{"formula": "2H-WSe2", "sg": "P63/mmc", "case": "-0.8% biaxial strain in the (0001) plane", "observed": "unstrained WSe2 (P63/mmc): static permittivity 9 (along c)", "xc": "PBE+D3(BJ)", "static permittivity": 13.3}
{"formula": "cobalt(II) chloride", "case": "2D slab", "xc": "HSE06", "electron affinity [eV]": 4.02}